DFT results

the gas-phase dissociative ionization e⁻ + GeH2(NMe2) → GeH2 + NMe2⁺ + 2 e⁻ / B2GP-PLYP-D3(BJ)//ωB97X-D3(BJ) (remark: not checked against measurements; a ground state's spin is unsure; the ion is taken intact, though it has a lower isomer) / thermodynamic energy threshold E<sub>thr</sub> at 0 K 11.00 eV
CH<sub>3</sub>C(C)C(CH<sub>3</sub>)CHO adsorbed on the Ru (10-15) facet / rev-vdW-DF2 / shortest interfacial C–Ru bond, adsorbate C to surface Ru 2.04 Å / shortest interfacial H–Ru bond, adsorbate H to surface Ru 1.95 Å / shortest interfacial O–Ru bond, adsorbate O to surface Ru 2.02 Å / length of the longest C-C bond within the adsorbed species 1.51 Å / intra-adsorbate C–H bond length 1.18 Å / intra-adsorbate C–O bond length 1.33 Å
strontium–hafnium neutral-atom pair in isolation, lowest electronic state found, head-on collision, by centre-of-mass energy / scalar-relativistic CCSD(T) (remark: not checked against measurements) / distance of closest approach r<sub>0</sub> at E = 300 eV 0.936 Å / distance of closest approach r<sub>0</sub> at E = 1000 eV 0.689 Å / distance of closest approach r<sub>0</sub> at E = 3000 eV 0.510 Å
gaseous AlI, name: aluminium monoiodide / ωB97M-V//ωB97X-D3(BJ) / IE_v 8.77 eV / first adiabatic ionization energy 8.77 eV
clean TiN(100), C atom (bonded to O and Mo, and to Ti of the surface) of intact adsorbed Mo(CO)6, coverage 0.86 per nm² / RPBE ΔSCF on r2SCAN+rVV10 geometries (remark: its lab check passed, but had no case like this) / binding energy E<sub>b</sub> of the carbon 1s level with respect to the Fermi energy after calibration to one experimental line 284.55 eV
reaction TaCp(CO)* → Ta(Cp)* + CO* on Al-terminated Al3Ta(110) / rev-vdW-DF2 (remark: this method missed its lab check; a much lower path may exist; an earlier saddle may be higher) / intrinsic activation energy of the surface step, from the adsorbed reactant 1.67 eV
amorphous InGaZnO4, O atom (neighbours Ga at 1.88 Å (which has 4 O), Ga at 1.97 Å (5 O), Zn at 2.05 Å (4 O), Zn at 2.07 Å (4 O)), defect-free, quenched sample 4, 1 eV broadening, energy scale calibrated to ZnO's measured peak / r2SCAN with half a core hole (remark: such values missed their lab check; a learned potential made the glass) / leading-edge position of the O K-edge XAS at σ<sub>abs</sub> = 0.25 Mb 532.95 eV / intensity-weighted mean energy of the O K-edge absorption (528–548 eV) 539.24 eV / E<sub>peak</sub> (O K-edge XAS, peak 1 of 3) 535.5 eV / energy position of oxygen K-edge XANES peak 2 of 3 541.1 eV / energy position of peak 3 of 3 in the O K-edge absorption spectrum 545.7 eV
reaction cyclo[C(CHCH)CCCHCH]* → cyclo[C(CH)CCCHCH]* + CH* on Si-terminated NiSi2(111) / r2SCAN+rVV10//rev-vdW-DF2 (remark: the same calculation in rev-vdW-DF2 missed its lab check; the surface itself rearranges) / intrinsic activation energy of the surface step, from the adsorbed reactant 1.92 eV
HI* + O* → OH* + I* on Co(0001) / RPBE//rev-vdW-DF2 (remark: not checked against measurements) / ΔE of reaction with adsorbates at infinite separation -1.75 eV
pseudomorphic Re on Ti(0001) / r2SCAN+rVV10 / biaxial misfit strain relative to the film's own hcp (0001) plane (tensile positive) 6.4 %
neutral Si–Ge bond hydrolysis in SiH<sub>2</sub>(OH)–Ge(GeH<sub>3</sub>)<sub>3</sub> (SiGe cluster model) in water, 3 further explicit waters, in pure water, direct path with no adduct / LC-ωPBE-D3(BJ)/SMD//B3LYP-D4 (remark: this method missed its lab check; ωB97M-V's barriers for Ge and SiGe are far above those from measured etch rates) / Gibbs free energy of activation ΔG‡ at 25 °C for the greatest climb from the reactants or any previously reached minimum 87.7 kJ mol⁻¹ / log10 of the per-bond transition state theory rate in s⁻¹ at 25 °C in pure H2O -2.6
a free-standing (011) film of 6 cation layers cut from polar orthorhombic (Pca21) HfO2, polar axis c, 1×2 cell, with 1 × (O²⁻ added on the positive face and O²⁻ taken off on the negative face) per 74 Å² cell / r2SCAN+rVV10 (remark: not checked against measurements) / bulk-referenced out-of-plane strain between cation planes 1 and 2 (labeled from the face with positive bound polarization charge) -17.1 % / bulk-referenced out-of-plane strain between cation planes 2 and 3 (labeled from the face with positive bound polarization charge) 7.2 % / bulk-referenced out-of-plane strain between cation planes 3 and 4 (labeled from the face with positive bound polarization charge) -3.1 % / bulk-referenced out-of-plane strain between cation planes 4 and 5 (labeled from the face with positive bound polarization charge) 5.0 % / bulk-referenced out-of-plane strain between cation planes 5 and 6 (labeled from the face with positive bound polarization charge) -10.5 %
HCOOH on low-cristobalite SiO<sub>2</sub>(101) with OSiMe3 and OH densities of 2.4 and 2.4 per nm², respectively, coverage 0.61 per nm², reacted: C2H5O2 (with CH3 from the surface, on Si) / r2SCAN+rVV10 (remark: not checked against measurements; one of several forms of this termination; other products may be lower) / adsorption energy with surface reaction, referenced to the gas-phase molecule (exothermic negative) -1.55 eV
fluorine substituting for oxygen in amorphous indium gallium zinc oxide (In:Ga:Zn = 5:1:3), at an O site originally bonded to Ga at 1.85 Å, Zn at 1.94 Å, Zn at 1.95 Å, Fermi level at the conduction band minimum, against ½F2 and ½O2 / r2SCAN meta-GGA (remark: a learned potential made the glass; not checked against measurements; one site in one model) / ΔE<sub>f</sub> (charge +1) -0.71 eV
reaction InH<sub>3</sub>(NH<sub>3</sub>)(g) + e⁻ → InH<sub>3</sub>(g) + NH<sub>3</sub>⁺(g) + 2e⁻ / r2SCAN-D4//ωB97X-D3(BJ) (remark: not checked against measurements) / thermodynamic energy threshold E<sub>thr</sub> at 0 K 10.69 eV
amorphous phase of HfAl<sub>2</sub>O<sub>5</sub>, reaction Al-O + NH3 → Al-NH2 + H-O of one molecule with one Al-O bond, at one 1.85 Å bond picked as typical, with the attacked Al bonded to 5 O, and the leaving O to 3 Al at angles of 100° and 131° to the bond / PBE0-D3(BJ) on r2SCAN+rVV10 geometries (remark: barely checked against measurements; a learned potential made the glass; other bonds change too; probably about 0.2 eV too low, to judge by coupled cluster on molecules; the search is unsure in glasses with a metal) / transition-state energy relative to the gas-phase molecule and pristine glass 2.43 eV
InP, Sb substituting for In (Sb<sub>In</sub>), neutral, 1e20 defects/cm³ / r2SCAN + T-matrix and Boltzmann transport (remark: this method missed its lab check) / lattice thermal conductivity κ<sub>L</sub> at 300 K in the mass-only approximation for defect scattering 63.1 W/mK / lattice thermal conductivity at 300 K with defect scattering from force-constant changes only 17.2 W/mK
the reaction Al(Me-amd)(C2H5)2* → Al(C2H5)2* + Me-amd* on Al/Ni-terminated NiAl(110), Me-amd: N,N'-dimethylacetamidinate / RPBE//rev-vdW-DF2 (remark: this method puts whole depositions too far uphill) / ΔE of reaction with adsorbates at infinite separation -0.29 eV
S vacancy in the near-interface region of amorphous HfO<sub>2</sub> on a single WS<sub>2</sub> layer, 1.5 Å into the monolayer WS2 from interface 2, at a site bonded to 3 W / HISS (remark: one site in one model; the same calculation in HSE06 missed its lab check) / E<sub>t</sub> − E<sub>V</sub> (0/-1, ML WS<sub>2</sub>) 1.49 eV
reaction MoCl5* + Si* → MoCl4* + SiCl* on Si-terminated tetragonal MoSi2(112) precovered with 16.9 Si per nm², 1.24 nm² cell / harmonic transition-state theory on RPBE//rev-vdW-DF2 (remark: the surface itself rearranges; the layer rearranges into a lower form than its reference; the layer has a lower arrangement that the search missed; may be too fast, as any rise to the separated fragments isn't counted) / log10 of the forward rate constant in s⁻¹ at 200 °C, per site at unit coverages 0.6 / log10 of the forward rate constant in s⁻¹ at 300 °C, per site at unit coverages 2.7 / log10 of the forward rate constant in s⁻¹ at 400 °C, per site at unit coverages 4.2
HfO<sub>2</sub> (polar orthorhombic, No. 29) doped with V on 3.12% of cation sites and N on 1.56% of anion sites, stress-free, one quasi-random Hf31VO63N cell / DFT-LDA (remark: not checked against measurements) / ⟨ε<sub>∞</sub>⟩ 5.30
amorphous phase of TiO<sub>2</sub>, reaction Ti-O + H2O → Ti-OH + H-O of one molecule with one Ti-O bond, at one 1.82 Å bond picked for a low product, with the attacked Ti bonded to 5 O, and the leaving O to 2 Ti at an angle of 146° to the bond / rev-vdW-DF2 on r2SCAN+rVV10 geometries (remark: not checked against measurements; a learned potential made the glass; other bonds change too; the search is unsure in glasses with a metal) / pre-reactive complex energy relative to the separated reactants (free molecule and empty glass) 0.50 eV
Al (Fm-3m), cleavage through a sheet of Co on Al sites in the (111) plane, 3.63 Co per nm² or 1 per 4 primitive cells of the plane, neutral cell, cut between atomic planes 2.30 Å apart / r2SCAN meta-GGA / decohesion energy without relaxation at a separation of 2.2 Å beyond the equilibrium interplanar spacing 1.937 J/m2 / decohesion energy for complete rigid separation 2.155 J/m2
sodium–lutetium neutral-atom pair in isolation, lowest electronic state found, relative to the separate atoms / scalar-relativistic Hartree-Fock (remark: not checked against measurements) / interaction potential at an internuclear distance of 0.25 Å 7467.2 eV / interaction potential at an internuclear distance of 0.3 Å 4796.0 eV / interaction potential at an internuclear distance of 0.35 Å 3170.1 eV / interaction potential at an internuclear distance of 0.4 Å 2182.8 eV / interaction potential at an internuclear distance of 0.45 Å 1555.5 eV / interaction potential at an internuclear distance of 0.5 Å 1133.2 eV
palladium–mercury neutral-atom pair in isolation, lowest electronic state found, relative to the separate atoms / scalar-relativistic ωB97M-V (remark: not checked against measurements) / interaction potential at an internuclear distance of 1.5 Å 36.07 eV / interaction potential at an internuclear distance of 1.6 Å 23.27 eV / interaction potential at an internuclear distance of 1.8 Å 9.063 eV / interaction potential at an internuclear distance of 2 Å 2.959 eV / interaction potential at an internuclear distance of 2.2 Å 0.498 eV / interaction potential at an internuclear distance of 2.4 Å -0.374 eV
amorphous Al2O3 with 7.2 OH per nm², Mo(CO)6 adsorbed on a full inhibitor layer of 1,3-dimethylimidazol-2-ylidene (bound by IMe → IMe*; 0.9 per nm²), 1.11 nm² cell, gas at 10 Pa / transition-state theory on ωB97M-V//r2SCAN+rVV10 (remark: not checked against measurements; one patch of a glass that a learned potential made; the slab has a lower form; with estimated vibrations) / log10 of the equilibrium site occupancy (fraction of sites) by the intact molecule at 250 °C, neglecting reactions -4.7
beryllium–cadmium neutral-atom pair in isolation, lowest electronic state found, head-on collision, by centre-of-mass energy / scalar-relativistic Hartree-Fock (remark: not checked against measurements) / distance of closest approach r<sub>0</sub> at E = 1000 eV 0.3633 Å / distance of closest approach r<sub>0</sub> at E = 3000 eV 0.2259 Å
the aqueous cleavage of the Si-N bond of Si(NH2)3-NHSi(OH)3 (a cluster model of silicon nitride) by HF, 3 further explicit waters, etchant at 1 mol/L, associative path / r2SCAN-D4/SMD//B3LYP-D4 (remark: this method missed its lab check; probably overstates the barrier, as another protonated group would leave first; ωB97M-V's Si-N barriers are far below those from measured etch rates) / Gibbs free energy of activation ΔG‡ at 25 °C for the greatest climb from the reactants or any previously reached minimum 33.7 kJ mol⁻¹ / decadic logarithm of the Eyring–Polanyi rate per bond in s⁻¹ at 25 °C with etchant at 1 mol dm⁻³ 6.9
RhCp(CO)2 adsorbed on Al/Rh-terminated RhAl(110) / RPBE//rev-vdW-DF2 (remark: the same calculation in rev-vdW-DF2 missed its lab check on binding energies) / harmonic ΔG<sub>ads</sub> at 200 °C, 10 Pa 0.40 eV / harmonic ΔG<sub>ads</sub> at 300 °C, 10 Pa 0.69 eV / harmonic ΔG<sub>ads</sub> at 400 °C, 10 Pa 0.98 eV
amorphous indium gallium oxide with an atomic In:Ga ratio of 3:1, O atom (bonded to 2 In and 2 Ga at 1.99 to 2.22 Å), defect-free, quenched sample 1 / HSE06 on r2SCAN geometries (remark: such values missed their lab check; a learned potential made the glass) / C_Q (e²qQ/h) of ¹⁷O 2.36 MHz
the gas-phase dissociative electron attachment e⁻ + AlH(SiMe3) → AlH + SiMe3⁻ / ωB97M-V//ωB97X-D3(BJ) (remark: not checked against measurements) / thermodynamic energy threshold E<sub>thr</sub> at 0 K 0.46 eV
polar orthorhombic (Pca21) Hf0.5Zr0.5O2 with Ca on 3.12% of the cation sites and compensating vacancies on 1.56% of the O sites, (001) film at -1% biaxial strain, one quasi-random Zr16Hf15CaO63 cell / r2SCAN+rVV10 / average volume per cation 33.23 Å³ / mean polar shift of the anions from ideal fluorite positions 0.281 Å / in-plane film stress, averaged over the two in-plane directions (tensile > 0) -4.7 GPa